Calculated properties

| formula | symmetry | theory | pressure coefficient of the band gap dE_g/dP [meV/GPa] | calculated band-gap deformation potential dE_g/d ln V [eV] | calculated change in the smallest direct energy gap per unit volumetric strain [eV] | bulk modulus under hydrostatic loading [GPa] |
|---|---|---|---|---|---|---|
| tetragonal MgNb₂O₆ (magnesium metaniobate) | P4₂/mnm, no. 136 | r2SCAN | 16.4 | -3.02 | -3.86 | 184 |